DFT-r2SCAN gives SnP2O7 in P63/m a ΔEf of -2.23 eV atom⁻¹.
DFT-r2SCAN gives Cs3Mg(PH2)2(PO4) in P21, no. 4 a ΔEf of -1.41 eV atom⁻¹.
DFT-r2SCAN predicts that cesium scandium double molybdate (CsScMo2O8) in P-3m1, no. 164 has a ΔEf of -2.60 eV atom⁻¹.
DFT-r2SCAN gives trizinc diarsenate (Zn3(AsO4)2) in P21/c, no. 14 a ΔEf of -1.52 eV atom⁻¹.
DFT-r2SCAN gives Rh2Si in Pnma a ΔEf of -0.75 eV atom⁻¹.
DFT-r2SCAN gives LaPdGeSi2 in I4mm, no. 107 a ΔEf of -0.70 eV atom⁻¹.
DFT-r2SCAN gives Sm3Sc3Pd2Au in P-62m, no. 189 a ΔEf of -0.62 eV atom⁻¹.
DFT-r2SCAN predicts that Ce2NiCu in Fm-3m, no. 225 has a ΔEf of -0.08 eV atom⁻¹.
r2SCAN+rVV10 gives Y2Ni2I in P-6m2, no. 187 a ΔEf of -0.72 eV atom⁻¹.
DFT-PBE predicts that PtBe in Cmcm, no. 63 has a ΔEf of -0.67 eV atom⁻¹.
r2SCAN+rVV10 gives Zr2CdC in P63/mmc, no. 194 a ΔEf of -0.64 eV atom⁻¹.
DFT-r2SCAN gives ThRhP in P-3m1, no. 164 a ΔEf of -1.45 eV atom⁻¹.
DFT-r2SCAN predicts that InGa3N4 in P63mc has a ΔEf of -0.49 eV atom⁻¹.
DFT-r2SCAN gives HfZrSb in I4/mmm, no. 139 a ΔEf of -0.65 eV atom⁻¹.
rev-vdW-DF2 predicts that PaTe3 in P21/m, no. 11 has a ΔEf of -0.74 eV atom⁻¹.
In the lab, CdCO3 (R-3c) shows a formation enthalpy of -750.6 kJ/mol. DFT-r2SCAN gives otavite (cadmium(II) carbonate) in R-3c, no. 167 a ΔEf of -1.51 eV atom⁻¹.
DFT-r2SCAN predicts that BaCaYAlPo5 in Cmc21, no. 36 has a ΔEf of -1.25 eV atom⁻¹.
DFT-r2SCAN predicts that ZrTc2Sb in Fm-3m has a ΔEf of -0.34 eV atom⁻¹.
In the lab, PbO2 (Pbcn) shows a formation enthalpy of -63.2 kcal/mol, or -0.914 eV/atom (α, 298 K). HSE06+D3 gives alpha-plumbic oxide in Pbcn, no. 60 a ΔEf of -0.81 eV atom⁻¹.
r2SCAN+rVV10 predicts that CsYCdTe3 in Cmcm, no. 63 has a ΔEf of -1.31 eV atom⁻¹.
DFT-r2SCAN gives Na2Hg3S4 in Pbca, no. 61 a ΔEf of -0.62 eV atom⁻¹.
r2SCAN+rVV10 predicts that Hg2CdF6 in I4/mmm, no. 139 has a ΔEf of -1.94 eV atom⁻¹.
Experiment gives KAlSiO4 (P63) a formation enthalpy of -2131.4 kJ/mol, or -3.1557 eV/atom (kalsilite, 298.15 K). DFT-r2SCAN gives kalsilite (KAlSiO4) in P63 a ΔEf of -3.02 eV atom⁻¹.
DFT-r2SCAN predicts that Al3BO6 in Cm, no. 8 has a ΔEf of -3.12 eV atom⁻¹.
HSE06+D3 gives TlCuI2 in I-4m2, no. 119 a ΔEf of -0.45 eV atom⁻¹.
r2SCAN+rVV10 predicts that K2ThC6 in C2/c has a ΔEf of 0.32 eV atom⁻¹.
r2SCAN+rVV10 predicts that Cs2CaH2F2 in I4/mmm has a ΔEf of -2.00 eV atom⁻¹.
DFT-r2SCAN gives Ra2BaTiO5 in C2/m, no. 12 a ΔEf of -3.05 eV atom⁻¹.
DFT-r2SCAN predicts that strontium metagermanate (SrGeO3) in Pm-3m, no. 221 has a ΔEf of -2.44 eV atom⁻¹.
r2SCAN+rVV10 gives Na3AlBr6 in R-3 a ΔEf of -1.54 eV atom⁻¹.
DFT-r2SCAN gives Cu2SiTe3 in Cc a ΔEf of -0.11 eV atom⁻¹.
DFT-PBE gives CrBe in Pm-3m, no. 221 (spin-unpolarized) a ΔEf of 0.24 eV atom⁻¹.